Simulation summary

PBE predicts that B_N in epsilon-TaN (P-62m, No. 189) (1/18 substitution) has a near-Fermi-level density of states (DOS, window half-width ≈ 0.4 eV) of 0.114 states/eV per atom.

PBEsol gives Vac_Pt[0] in FeSi-type AlPt (supercell size: 32 atoms) (remark: doubtful) a near-Fermi-level density of states (DOS, window half-width ≈ 0.4 eV) of 0.199 states/eV per atom.

r²SCAN gives W_Hf in Hf1 N3 Ti1 Zr1 (P3m1, No. 156) (1/4 substitution) a near-Fermi-level density of states (DOS, window half-width ≈ 0.4 eV) of 0.362 states/eV per atom.

PBE predicts that ZrNb3B8 (P6/mmm) has a near-Fermi-level density of states (DOS, window half-width ≈ 0.4 eV) of 0.304 states/eV per atom, a highest zone-center phonon frequency of the computed cell of 786.8 cm^-1 and a ZrB2–NbB2 mixing energy (P6/mmm endmembers as reference) of 2.097 meV atom⁻¹.

PBEsol predicts that Pb_Ru[0] in Pb1 Pd1 Ru1 Zn1 (P4mm, No. 99) (supercell size: 32 atoms) has a near-Fermi-level density of states (DOS, window half-width ≈ 0.4 eV) of 0.518 states/eV per atom.

PBEsol gives Vac_Ti[0] (site 2 of 3) in Al8 Ta1 Ti3 (Imm2, No. 44) (supercell size: 24 atoms) a near-Fermi-level density of states (DOS, window half-width ≈ 0.4 eV) of 0.453 states/eV per atom.

r²SCAN predicts that Li_Au in Au1 La1 Sn1 (P63mc, No. 186) (25% Li-doped, under +1.2% (0001) epitaxial strain) has a near-Fermi-level density of states (DOS, window half-width ≈ 0.4 eV) of 0.179 states/eV per atom.

PBE predicts that B5 Mo9 P1 (Cmmm, No. 65) (two dopants in close proximity) has a near-Fermi-level density of states (DOS, window half-width ≈ 0.4 eV) of 0.586 states/eV per atom and a binding energy Eb of the defect pair (negative for attraction) of -0.032 eV.

r²SCAN predicts that P_N in C1 N1 Ti2 (R-3m, No. 166) (x_P = 25%) has a near-Fermi-level density of states (DOS, window half-width ≈ 0.4 eV) of 0.327 states/eV per atom.

WC gives TiVSi4 (P2/c) a near-Fermi-level density of states (DOS, window half-width ≈ 0.4 eV) of 0.368 states/eV per atom.

PBE predicts that Pt2 Sr1 (Fd-3m, No. 227) has a near-Fermi-level density of states (DOS, window half-width ≈ 0.4 eV) of 0.572 states/eV per atom.

PBE predicts that In_Si in Ge1 Si1 Ti1 V1 (Pmm2, No. 25) (x_In = 25%) has a near-Fermi-level density of states (DOS, window half-width ≈ 0.4 eV) of 0.788 states/eV per atom.

LDA gives Sb_Pb in Li6 Pb2 Pt1 (P-62m, No. 189) (1/6 substitution) a near-Fermi-level density of states (DOS, window half-width ≈ 0.4 eV) of 0.254 states/eV per atom.

PBEsol gives Ge_Sb in Cu1 Sb1 Sr1 (P63/mmc, No. 194) (1/8 substitution) a near-Fermi-level density of states (DOS, window half-width ≈ 0.4 eV) of 0.177 states/eV per atom.

PBE predicts that Si_i[0] in Si3 Ti2 Zr3 (P63/mcm, No. 193) (supercell size: 32 atoms) has a near-Fermi-level density of states (DOS, window half-width ≈ 0.4 eV) of 0.594 states/eV per atom.

r²SCAN+rVV10 predicts that C substituting for N (next to 2 Ta and 4 W) in TaWN2 (Pmm2) (4.17% C) has a near-Fermi-level density of states (DOS, window half-width ≈ 0.4 eV) of 0.351 states/eV per atom.

AM05 gives Mo a near-Fermi-level density of states (DOS, window half-width ≈ 0.4 eV) of 0.588 states/eV per atom.

PBE+D3(BJ) gives Cl_Se (next to 3 Sb) in Sb1 Se4 V1 (P-6m2, No. 187) (x_Cl = 6.25%) a near-Fermi-level density of states (DOS, window half-width ≈ 0.4 eV) of 0.531 states/eV per atom, a spin polarisation of the electronic states near the Fermi level of -10.27 %, a M_tot per cell of 3.793 Bohr magnetons and a maximum local spin moment of 0.987 Bohr magnetons.

PBE gives a freestanding sheet of Mo1 Re1 S8 V2 (remark: doubtful) a near-Fermi-level density of states (DOS, window half-width ≈ 0.4 eV) of 0.301 states/eV per atom.

PBE gives S_N (next to 1 Hf, 1 Nb and 4 Zr) in Hf2 N6 Nb1 Zr3 (P2/m, No. 10) (1/12 substitution) a near-Fermi-level density of states (DOS, window half-width ≈ 0.4 eV) of 0.321 states/eV per atom.

PBEsol gives Ta_W in Nb1 S2 Se2 W1 (P3m1, No. 156) (1/4 substitution) (remark: doubtful) a near-Fermi-level density of states (DOS, window half-width ≈ 0.4 eV) of 0.505 states/eV per atom.

SCAN predicts that Ir1 Ru4 (P-3m1, No. 164) has a near-Fermi-level density of states (DOS, window half-width ≈ 0.4 eV) of 0.800 states/eV per atom.

r²SCAN predicts that Pd1 Ru1 Si4 (R-3m, No. 166) has a near-Fermi-level density of states (DOS, window half-width ≈ 0.4 eV) of 0.335 states/eV per atom.

RPBE predicts that a freestanding sheet of Se2 V1 (with +1.5% equibiaxial strain applied in the sheet plane) (remark: not the ground state) has a near-Fermi-level density of states (DOS, window half-width ≈ 0.4 eV) of 0.576 states/eV per atom, a spin polarisation of the electronic states near the Fermi level of 3.29 % and a maximum local spin moment of 0.680 Bohr magnetons.